Computed values

At the a learned potential, harmonic, on a structure that the potential relaxed and DFT didn't level, NiAs-type palladium antimonide shows a minimum optical mode frequency at Γ from a machine-learning force field (MLFF, imaginary modes negative) of 97 cm^-1, a maximum phonon frequency at Γ from a machine-learned interatomic potential (no NAC) of 207 cm^-1, a lowest vibrational wavenumber among modes that double the unit cell (machine-learned force field, negative when imaginary) of 41 cm^-1, a largest imaginary phonon frequency from a machine-learning potential (given as negative, 0 if none) of 0 cm^-1, a highest phonon frequency from a machine-learned interatomic potential of 225 cm^-1 and an average phonon frequency from a machine-learning interatomic potential of 123 cm^-1.

At the r2SCAN+rVV10 level, tetragonal intermetallic BaAu2Sn2 (space group P4/nmm) shows a calculated density of 9.89 g cm⁻³, an energy relative to competing phases of -41 meV per atom, an E_coh per atom of 4.01 eV/atom and an electronic DOS g(EF) of 0.41 per eV per atom.

According to r2SCAN+U, with HSE06's ε∞, monoclinic manganese vanadium oxide Mn5V4O12 (space group C2/c) has a static dielectric constant ε0 of 18.0.

According to r2SCAN, Ca2PtIrO6 (space group C2/m) has a maximum magnetic moment on an individual atom of 0.45 μB, a magnetisation μ0M of 0.00 T and an energy advantage of parallel spin alignment over the best alternative arrangement of -14 meV per magnetic atom.